Compound, Space group, System, Functional, Remark, Work function φ [eV]
(100)-oriented TiTa2W2Mo4 surface, "C2/m, monoclinic", film thickness 19.2 Å, HSE06, -, 4.29
(11-20)-oriented HfAuIn surface, "P-6m2, hexagonal", film thickness 11.7 Å, HSE06, -, 4.40
Au2In, -, "thin (101)-oriented layer, with a thickness of about 9 Å", HSE06, doubtful: this k-mesh is coarse for a metal, 4.54
GeP, "P-3m1, trigonal", "2D sheet, 4-layer stack", TASK, -, 4.31
(110)-oriented CaZnSn surface, "F-43m, cubic", film thickness 4.7 Å, r²SCAN+D3(BJ)-ATM, -, 2.92
(111)-oriented Cs2UBr6 surface, "Fm-3m, cubic", film thickness 12.7 Å, r²SCAN, doubtful, 4.45
(100)-oriented CaFeCoC2 surface, "I-4m2, tetragonal", film thickness 10.2 Å, HSE06, -, 4.12
YSc2Sb3, -, "thin (100)-oriented layer, thickness ≈ 8 Å, indexed as {110} in the underlying cubic cell, Lu substituted for the outermost Y", HISS, -, 4.18
RuCo2Al, -, "(110) film, about 8 Å thick, with Pt for the outermost Al", HSE06, doubtful, 4.91
BaCrS3, P63/mmc, "(10-10) surface, 11.4 Å film", HSE06, -, 4.50
(11-20)-oriented Ti4AlSiC2 surface, "P-6m2, hexagonal", film thickness 6.1 Å, HSE12, -, 3.02
(110)-oriented Rh3NiGa2 surface, "P4/mmm, tetragonal", film thickness 4.2 Å, HSE06, -, 4.65
Co5Al, P-62m, "(10-10) surface, 14.9 Å film", r²SCAN, -, 4.55
MgPd3P, P21/m, "(010) surface, 7.8 Å film", HSE12s, -, 4.60
(110)-oriented PdAgZnIn surface, "F-43m, cubic", film thickness 4.5 Å, GAM, -, 4.06
VNiSi, Pnma, "(010) surface, 3.5 Å film", r²SCAN, doubtful, 4.60
MgScHf, -, "thin (100)-oriented layer, thickness ~8 Å, Ag replacing the outermost Mg atoms", r²SCAN, -, 3.41
NiSeS, -, 2D sheet, LDA, -, 4.95
NiAu5, -, "thin (100)-oriented layer, thickness ≈ 13 Å, indexed as {100} in the underlying tetragonal cell, Ag substituted for the outermost Au", HSE06, doubtful, 4.29
(100)-oriented Sc3SiSe surface, "P21/m, monoclinic", film thickness 14.9 Å, mBEEF, -, 3.11
Ca2In2Bi3, -, "thin (001)-oriented layer, ~10 Å slab cut parallel to {0001} of the hexagonal parent structure, with Cd occupying the outermost In sites", PBEsol, -, 4.83
(11-20)-oriented BaInTeO6 surface, "P312, trigonal", film thickness 8.2 Å, r²SCAN, -, 7.28
Hf6ZnSn2, P-62m, "(10-10) surface, 19.8 Å film", r²SCAN+SOC, -, 4.07
BeSnSb2, I-42d, "(110) surface, 14.9 Å film", rev-vdW-DF2, doubtful, 4.68
westerveldite (FeAs), -, "(001) face, film thickness 8.9 Å", PBEsol, not the ground state; doubtful, 4.88
MnAu2Zn, -, "(110) film, about 9 Å thick, with Ag for the outermost Au", r²SCAN, -, 4.44
(0001)-oriented IrCo2Al4 surface, "R-3m, rhombohedral", film thickness 6.5 Å, r²SCAN, -, 4.48
(100)-oriented Y2IrNi surface, "P21/m, monoclinic", film thickness 5.2 Å, HSE06, -, 2.71
MgLaYAl, -, "(110) film, about 8 Å thick", PBEsol+SOC, -, 3.53
(100)-oriented Zr3Nb2N5 surface, "C2/m, monoclinic", film thickness 18.4 Å, vdW-DF-C09, -, 4.25
(010)-oriented ScAsTe surface, "Pnma, orthorhombic", film thickness 9.7 Å, PBEsol, -, 4.47
(001)-oriented Ti4NiAl7 surface, "Immm, orthorhombic", film thickness 12.0 Å, r²SCAN, -, 4.27